Calculated properties

* monoclinic Al7BN8 [Cm, #8], barium substituting for aluminum, at the 4b lattice site of an ordered alloy, with 4 nitrogen neighbours averaging 1.90 Å from the site, atoms exchanged with the pure elemental phases: rev-vdW-DF2 with HSE06 band edges (remark: a lower state may be missing; not converged with the cell's size; not checked against measurements) defect formation energy at mid-gap 5.64 eV, favored charge state for the Fermi level at the gap center -1 e
* HfO2 (polar orthorhombic Pca2₁) doped with Ca on 6.25% of the cation sublattice and charge-balanced by vacancies on 3.12% of O sites, film orientation (001), -2% biaxial strain, single quasi-random Hf30Ca2O62 supercell, lowest unconstrained path located for switching 32 formula units: r2SCAN+rVV10 (remark: not checked against measurements; the path passes a structure below both polar states) energy barrier to polarisation reversal, ΔE_b 28.1 meV per formula unit
* amorphous In-Ga-Zn oxide (In:Ga:Zn = 3:2:1), Zn atom (bonded to 5 O; 3.72 Å from the defect) at an O vacancy holding one H (charge -1; as H on metal; the missing O was bonded to 2 In, 1 Ga and 1 Zn; nearest metals Ga at 1.6 Å, In at 2.1 Å, In at 2.2 Å, Zn at 2.9 Å and Zn at 3.0 Å): LAK on r2SCAN geometries (remark: such values missed their lab check; a learned potential made the glass; it may ionize in a larger cell; metals trap two of the electrons, and in HSE06 such forms are almost never as stable as charge +1) ⁶⁷Zn NMR quadrupolar coupling parameter C_Q 6.8 MHz
* single interstitial Rh atom in a-GeS2, charge state +3, E_F at midgap, averaged over the lowest-energy site of each cell: r2SCAN+rVV10 on r2SCAN geometries (remark: not checked against measurements; a learned potential made the glass; the guest binds to a flaw of the glass in some cells; charge or spin leaves the guest in some cells; an electronic state is unsure; the glass settled further in some cells) incorporation energy with respect to bulk Rh 2.91 eV, solution energy with a gas-phase Rh atom as reference -2.88 eV
* beta-Ga2O3 [C2/m, #12], silicon substituting for gallium paired with lithium substituting for gallium, charge 0, spin 1/2, on the Ga site with 4 O at a mean 1.84 Å and the Ga site with 4 O at a mean 1.84 Å, about C1 symmetry, nucleus: Ga with 4 O at 1.81 to 1.89 Å, 1.89 Å from the atom with the most spin: r2SCAN on HSE06 geometries (remark: the isotropic part lacks core polarization; in a test radical the isotropic part was over 25% off the all-electron value) Fermi contact term for ⁶⁹Ga -83.5 MHz, anisotropic part (A∥ − a_iso)/2 of the ⁶⁹Ga hyperfine interaction 1.49 MHz
* amorphous In-Ga mixed oxide with a molar In-to-Ga ratio of 1:2, O atom (neighbours Ga at 1.82 Å (which has 3 O), Ga at 1.88 Å (4 O), Ga at 2.19 Å (5 O); 2.92 Å from the defect) at an O vacancy (charge +1; the missing O was bonded to 3 Ga; nearest metals Ga at 1.6 Å, Ga at 1.8 Å, Ga at 2.1 Å, In at 3.1 Å and Ga at 3.6 Å): DFT-r2SCAN (remark: not checked against measurements; a learned potential made the glass; it may ionize in a larger cell; this form is never the stable one in HSE06) ¹⁷O isotropic hyperfine coupling constant -50.9 MHz, ¹⁷O hyperfine tensor eigenvalue closest to zero -40.5 MHz, ¹⁷O HFC tensor principal value of intermediate magnitude -40.9 MHz, ¹⁷O hyperfine tensor eigenvalue of greatest magnitude -71.3 MHz
* amorphous Ga-Zn oxide (Ga:Zn = 1:2), O atom (bonded to 1 Ga and 2 Zn at 1.83 to 2.01 Å), defect-free, quenched sample 6: DFT-r2SCAN (remark: such values missed their lab check; a learned potential made the glass) electric quadrupole coupling constant C_Q of the O-17 nucleus 3.95 MHz, electric field gradient asymmetry parameter 0.69
* sinoite (Si2N2O), cobalt interstitial, in the lowest-energy configuration along its migration path: DFT-PBEsol (remark: a rival form or path lies close; not checked against measurements) defect relaxation volume in charge state +1 at E_F = E_VBM -9.2 Å³, relaxation volume at charge +1, Fermi level at the bottom of the conduction band 1.2 Å³
* gaseous Ru(CO), name: carbonylruthenium: G0W0@ωB97X-D3(BJ)//ωB97X-D3(BJ) (remark: not checked against measurements) vertical ionization energy from occupied level 7 (counted from the HOMO, degenerate levels as one) 33.2 eV
* beta-Si3N4, germanium substituting for silicon paired with carbon substituting for silicon, net magnetization 1 μB (q = +1), 0 μB (q = 0), metastable geometry for q = 0: DFT-r2SCAN (remark: one vibration describes it poorly; from an extrapolated curve; such values missed their lab check) Huang-Rhys parameter for charge state +1, from the relaxed geometry of charge state 0 27
* SnS-type monolayer Sn2STe with Sn and S in the upper half and Sn and Te in the lower half, optimized after seeding polar displacements: r2SCAN+rVV10 (remark: not checked against measurements) distance from 5-fold coordinated tin to the nearest sulfur atom 2.57 Å, maximum Sn–S bond length for Sn with coordination number 5 3.70 Å, distance from 5-fold coordinated tin to the nearest tellurium atom 2.91 Å, maximum Sn–Te bond length for Sn with coordination number 5 3.33 Å
* amorphous 2:1:3 indium-gallium-zinc oxide, In atom (with a share of the trapped electrons; neighbours O at 2.16, 2.18, 2.23 and 2.39 Å; nearest metal Zn at 2.67 Å; 2.56 Å from the defect) at an O vacancy holding one H (charge -1; as H on metal; the missing O was bonded to 3 In; nearest metals In at 2.1 Å, In at 2.6 Å, In at 2.6 Å, Ga at 2.6 Å and Ga at 3.1 Å): DFT-r2SCAN (remark: not checked against measurements; a learned potential made the glass; the structure isn't a minimum in HSE06; it may ionize in a larger cell; metals trap two of the electrons, and in HSE06 such forms are almost never as stable as charge +1; without the cell's charged background, about 0.2 eV higher per unit of positive charge; with the core hole its sign may differ) In 1s XPS binding energy shift (initial-state approximation) referenced to the mean of all In sites in the defect-free film -0.19 eV, initial-state ΔBE(In 1s) vs. the same atom without the defect -0.01 eV